Simulation summary

PbMg2Se2Te in Immm, orthorhombic
functional: PBEsol
energy of formation: -0.8 eV per atom

Lu2AlNbO7 in Cm, +1.6% biaxial strain in the (001) plane, other dimensions held
functional: MACE-MPA-0 (machine-learned potential)
energy relative to the unstrained cell: 6.612 meV/atom
mean in-plane stress, positive in tension: 4.453 GPa

HfZrV6N8 in Fmmm, orthorhombic
functional: SevenNet-0 (machine-learned potential)
lowest optical phonon at the zone centre (negative if imaginary): -180.5 cm⁻¹

Ru7Ga3 in C2/m, monoclinic
functional: HSE12s
calculated band gap: 0.0 eV

Ca2RuNbO6 in C2/m, monoclinic
functional: MACE-MPA-0 (machine-learned potential)
volume: 12 Å³ per atom

RhPt6Ag3 in P3m1
functional: MACE-MPA-0 (machine-learned potential)
energy of formation: 0.0 eV per atom

sodium monouranate in Cmmm, orthorhombic
functional: LDA+U
lowest optical phonon at the zone centre (negative if imaginary): 81.86 cm⁻¹

C4H6AuF6N2P in Pa-3, cubic, +2% axial strain in the [110] direction
functional: HSE06+D3(BJ)
remark: doubtful: the cells may differ in a second way, such as a distortion that only some of them made, so their differences needn't come from the stated change
calculated band gap: 5.9 eV

Y2Sn3 in Cmcm, orthorhombic
functional: HSE06
volume: 28 Å³ per atom

KAg3CdC6N6 in P312, trigonal, under biaxial strain of +1.5% in the (0001) plane, other dimensions fixed
functional: mBJ
mean electron mass: 0.84 electron masses

C20H16Br4FeS8Se8 in P-1, triclinic, -0.5% axial strain in the [010] direction
functional: HSE06+D3(BJ)
net moment: 0.1 μB per atom

D023 Pd3In, under biaxial strain of +1% in the (001) plane, other dimensions fixed
functional: r2SCAN
mean distance to the nearest neighbour: 2.815 Å
shortest distance from Pd to its first shell of neighbours: 2.810 Å
longest distance from Pd to its first shell of neighbours: 2.920 Å

Ta3VMn4Co8 in Pm-3m, cubic, ε_biax = +1.5% in the (111) plane
functional: AM05
density of states within about 0.4 eV of the Fermi level: 0.855 states/eV per atom
spin polarisation near the Fermi level: 12.12 %
largest spin moment on one atom: 3.296 μB

ZnPb3O4 in Amm2
functional: HSE06
density: 7.950 g/cm³
mean distance to the nearest neighbour: 2.211 Å
lattice constant a: 3.706 Å
lattice constant b: 9.431 Å
lattice constant c: 8.976 Å

La2Cu2Se5 in P42/m, tetragonal
functional: r2SCAN
density: 5.820 g/cm³
mean distance to the nearest neighbour: 2.625 Å
lattice constant a: 8.135 Å
lattice constant c: 6.896 Å
mean distance from the Se site to its first shell of neighbours: 2.630 Å

Sr2CdO2I2 in C2/m
functional: HSE06+BSE
refractive index at 589 nm with excitons: 2.287